Simulation summary

1. OH-terminated a-Ta₂O₅ (4.7 groups/nm²) following O–H* + Mo[NC(CH3)3]2[N(CH3)2]2(g) → O–Mo[NC(CH3)3]2[N(CH3)2]* + HN(CH3)2(g), reaction Mo(NtBu)2(NMe2)* + H2 → MoH(NtBu)(NHtBu)(NMe2)*, 1.27 nm² slab cell, gas phase at 10 Pa: transition-state theory on HSE06-D3(BJ)//r²SCAN+rVV10 (remark: not checked against measurements; one patch of a glass that a learned potential made; the reference surface relaxed to a lower form; the slab has a lower form; with estimated vibrations) log10 of the rate constant of the reaction from the adsorbed state in s⁻¹ (250 °C) -3.9
2. clean copper (111) surface, (1-ethyl-1,4-cyclohexadiene)(ethylbenzene)ruthenium adsorbed on a full inhibitor layer of acetylacetone (enol) (bound by Hacac → C5H7O2* + ½ H2; 2.7 per nm²), 1.48 nm² of surface per supercell: optB88-vdW//r²SCAN+rVV10 (remark: not checked against measurements) molecular adsorption energy (negative if bound) -0.96 eV
3. low-cristobalite SiO₂(101) carrying 4.9 Si-H moieties per nm², reaction Si-H* + Mo(PhEt)2 → Si-Mo(PhEt)(PhEt·H)* (Mo(PhEt)2 = bis(ethylbenzene)molybdenum), 1.63 nm² of surface per supercell: HSE06-D3(BJ)//r²SCAN+rVV10 (remark: r2SCAN+rVV10 missed its lab check on barriers; a lower path may exist; the saddle may be that of another motion) activation barrier (from the adsorbed state) 1.92 eV, transition-state energy (relative to the separated reactants) 1.16 eV
4. clean TiN (100) facet, reaction AlHMe2 → C2H6Al* + H* (by C-H scission, on the surface's metal atoms; AlHMe2 = hydridodimethylaluminium) at a full inhibitor layer of butanethiol (bound by BuSH → C4H9S* + ½ H2; 5.6 per nm²), less one molecule per cell,, 1.78 nm² of surface per supercell: rev-vdW-DF2//r²SCAN+rVV10 (remark: not checked against measurements; from a constrained structure, not a true saddle; the inhibitors move aside, over an unknown barrier; the reference layer relaxed to a lower form) transition-state energy (relative to the separated reactants) 0.34 eV, activation barrier (from the adsorbed state) 1.24 eV, shift of the transition-state energy by the inhibitor (inhibited less uninhibited surface, each at its best site) 0.72 eV
5. amorphous HfO₂ with 6.7 OH/nm², reaction C6H9* + H2O → BuCCH + OH* at a full inhibitor layer of 1-hexyne (bound by BuCCH + OH* → C6H9* + H2O; 5.0 per nm²), 1.19 nm² slab cell, gas phase at 10 Pa: transition-state theory on optB88-vdW//r²SCAN+rVV10 (remark: r2SCAN+rVV10 missed its lab check on layers' densities and losses; one patch of a glass that a learned potential made; other bonds change too; the loss may only thin the layer; the reference surface relaxed to a lower form) log10 of the net rate per site in s⁻¹, ignoring competing reactions (150 °C) 3.5, log10 of the net rate per site in s⁻¹, ignoring competing reactions (250 °C) 3.0, log10 of the net rate per site in s⁻¹, ignoring competing reactions (350 °C) 2.7, log10 of the net rate per site in s⁻¹, ignoring competing reactions (450 °C) 2.5
6. Si₀.₅Ge₀.₅(100):OH,H with OH on Si and H on Ge in each dimer, alternating sides along the row, reaction Ge-H* + MoO2Cl2 → Ge-(MoO2Cl2·H)*, 1.22 nm² of surface per supercell: HSE06-D3(BJ)//r²SCAN+rVV10 (remark: r2SCAN+rVV10 missed its lab check on barriers; one random arrangement of the alloy) transition-state energy (relative to the separated reactants) -0.29 eV
7. hydroxylated (0001) face of hexagonal wurtzite ZnO with OH in bridging positions at 5.6 groups per nm², reaction Ru(EtCp)2 → Ru(EtCp)* + EtCp* (Ru(EtCp)2 = bis(ethylcyclopentadienyl)ruthenium), 1.08 nm² of surface per supercell: r²SCAN+rVV10 (remark: this method missed its lab check on barriers; crowded by its periodic images; the polar slab has an unscreened field; the saddle covers only part of the step) activation barrier (from the adsorbed state) 1.59 eV, transition-state energy (relative to the separated reactants) 0.43 eV
8. amorphous Si3N4 with 4.3 NH2 and 4.3 NH per nm², reaction N-H* + HfCp(NMe2)3 → N-Hf(C5H5)(NMe2)2* + HNMe2 (HfCp(NMe2)3 = (cyclopentadienyl)tris(dimethylamido)hafnium) at a full inhibitor layer of octylphosphonic acid (bound by OctPO3H2 + NH2* → PC8H18O3* + NH3; 4.3 per nm²), less one molecule per cell,, 1.16 nm² cell, gas at 10 Pa: transition-state theory on HSE06-D3(BJ)//r²SCAN+rVV10 (remark: not checked against measurements; from a constrained structure, not a true saddle; its edge-sharing tetrahedra may be unusually reactive; one patch of a glass that a learned potential made; the reference layer relaxed to a lower form; the slab has a lower form; with estimated vibrations) log10 of the rate constant of the reaction from the adsorbed state in s⁻¹ (250 °C) -52.5
9. clean ruthenium (0001) surface, reaction [C6H6N]* + HfCp2Me2 → Me* + [C6H6N]Hf(C5H5)2Me* (HfCp2Me2 = bis(cyclopentadienyl)dimethylhafnium) at a full inhibitor layer of aniline (bound by aniline → C6H6N* + ½ H2; 1.9 per nm²), 1.57 nm² of surface per supercell: rev-vdW-DF2//r²SCAN+rVV10 (remark: not checked against measurements) reaction energy (from the separated reactants to the adsorbed products) -1.30 eV
10. a-Si₂N₂O with mixed termination (1.7 NH₂ + 3.4 OH + 3.4 NH per nm²), reaction O-H* + Ru(EtCp)2 → O-Ru(EtCp)* + EtCpH (Ru(EtCp)2 = bis(ethylcyclopentadienyl)ruthenium) at a full inhibitor layer of (dimethylamino)trimethylsilane (bound by SiMe3(NMe2) + H* → SiC3H9* + C2H7N; 2.5 per nm²), 1.18 nm² of surface per supercell: optB88-vdW//r²SCAN+rVV10 (remark: not checked against measurements; from a constrained structure, not a true saddle; its edge-sharing tetrahedra may be unusually reactive; one patch of a glass that a learned potential made; the slab has a lower form) transition-state energy (relative to the separated reactants) 4.05 eV, activation barrier (from the adsorbed state) 4.93 eV, shift of the transition-state energy by the inhibitor (inhibited less uninhibited surface, each at its best site) 3.21 eV
11. Si(100)-(2×1), with one H on each dimer atom, carrying the product of MoOCl4 → MoOCl3* + Cl* (opening one of the surface's Si-Si bonds), reaction MoCl3(μ-O)* + H2 → MoHCl2(μ-O)* + HCl, 1.18 nm² slab cell, gas phase at 10 Pa: transition-state theory on optB88-vdW//r²SCAN+rVV10 (remark: not checked against measurements; other bonds change too; the precursor's own reaction is doubtful) Arrhenius activation energy of desorption of the gaseous product (250 °C) 0.29 eV, log10 of the rate constant of desorption of the gaseous product in s⁻¹ (250 °C) 11.8
12. clean tungsten (110) surface, H2 adsorbed on a full inhibitor layer of ethanethiol (bound by EtSH → C2H5S* + ½ H2; 6.1 per nm²), 1.48 nm² of surface per supercell: r²SCAN+rVV10 change in the cell's dipole moment on adsorption (positive if its positive end points outward) 0.00 e Å, change in work function on adsorption 0.00 eV, zero-point correction to the adsorption energy 0.02 eV, harmonic entropy of adsorption (250 °C, 1 bar) -37 J/(mol K)
13. amorphous Al₂O₃ with 7.2 OH/nm², reaction [C7H5O2]* + MoCl5 → Cl* + [C7H5O2]MoCl4* at a full inhibitor layer of benzoic acid (bound by PhCOOH + OH* → C7H5O2* + H2O; 4.5 per nm²), 1.11 nm² of surface per supercell: optB88-vdW//r²SCAN+rVV10 (remark: not checked against measurements; from a constrained structure, not a true saddle; one patch of a glass that a learned potential made; the slab has a lower form) transition-state energy (relative to the separated reactants) 3.21 eV, activation barrier (from the adsorbed state) 3.89 eV
14. Cu2O(100) with 5.6 bridging OH per nm² (a model of copper's native oxide), carrying the product of O-H* + Mo(NMe2)4 → O-Mo(NMe2)3* + HNMe2, reaction Mo(NMe2)3* + H2 → MoH(NMe2)2* + HNMe2, 1.43 nm² of surface per supercell: HSE06-D3(BJ)//r²SCAN+rVV10 (remark: not checked against measurements) reaction energy (from the separated reactants to the adsorbed products) -0.07 eV
15. Si(100)-(2×1), with one NH2 and one H on each dimer, and every NH2 on the same side of the row versus amorphous SiO2 with 4.1 OH per nm², initial uptake of HfCl4 with no inhibitor, partial pressure of the precursor: 10 Pa: transition-state theory on optB88-vdW//r²SCAN+rVV10 (no better than guessing on published processes) (remark: r2SCAN+rVV10 missed its lab check on sticking probabilities; first steps on ideal surfaces, not a film's selectivity; one patch of a glass that a learned potential made; the slab has a lower form; this approach missed its lab check on selectivity; uptake on nitrided Si is rough) log10 of the uptake rate on nitrided Si over that on SiO2 (150 °C) 0.0, log10 of the uptake rate on nitrided Si over that on SiO2 (350 °C) -1.4
16. Ge(100)-(2×1) with H-Ge-Ge-H dimers versus OH-terminated amorphous HfO₂ (6.7 groups/nm²), initial uptake of MoO2Cl2 with no inhibitor, partial pressure of the precursor: 10 Pa: transition-state theory on optB88-vdW//r²SCAN+rVV10 (no better than guessing on published processes) (remark: r2SCAN+rVV10 missed its lab check on sticking probabilities; first steps on ideal surfaces, not a film's selectivity; one patch of a glass that a learned potential made; the limits are for a further step that takes 1 s or no time; this approach missed its lab check on selectivity) lower limit of log10 of the uptake rate on H-terminated Ge over that on HfO2 (250 °C) -9.8, lower limit of log10 of the uptake rate on H-terminated Ge over that on HfO2 (400 °C) -8.4, lower limit of log10 of the uptake rate on H-terminated Ge over that on HfO2 (550 °C) -7.4, upper limit of log10 of the uptake rate on H-terminated Ge over that on HfO2 (250 °C) -7.0, upper limit of log10 of the uptake rate on H-terminated Ge over that on HfO2 (400 °C) -6.3, upper limit of log10 of the uptake rate on H-terminated Ge over that on HfO2 (550 °C) -5.8